Simulation summary

DFT-r2SCAN gives tetragonal ordered Ge0.5Si0.5S2 [I-4] a magnetic moment per atom of 0.00 μB per atom.

r2SCAN+rVV10 predicts that the (0001) facet of rhombohedral TlInO4H2 [R-3m] has a surface energy σ of 0.55 J m⁻².

r2SCAN+U gives monoclinic Co2VO5 [C2/m] a D_calc of 3.98 g/cm³.

DFT-r2SCAN predicts that tetragonal Ag16Zn15MnF48 [I4/mmm] has an E_form of -2.00 eV atom⁻¹.

DFT-r2SCAN gives TiTaMn6 [Fm-3m] an E_form of 0.01 eV atom⁻¹.

DFT-r2SCAN gives Ba3SrO3 [Pmmn] an average volume per atom of 27.3 Å³/atom.

DFT-HSE06 gives Zn3Fe2SiS8 [Aem2] a calculated minimum vertical gap between the valence and conduction bands of 1.91 eV.

r2SCANh gives alpha-niobium dioxide [I4_1/a] a calculated energy band gap of 1.38 eV. In the lab, it shows a band gap of 0.88 eV.

DFT-r2SCAN gives the (112) surface of HfWSi [Pnma] a surface energy σ of 2.56 J m⁻².

DFT-r2SCAN predicts that tetragonal Ti5SiSb2 [I4/mcm] has an average volume per atom of 17.3 Å³/atom.

DFT-r2SCAN predicts that tetragonal ZnMn4S5 [I-4m2] has an average volume per atom of 20.9 Å³/atom.

DFT-r2SCAN gives tetragonal Ti5MnSb2 [I4/mcm] an average volume per atom of 17.7 Å³/atom.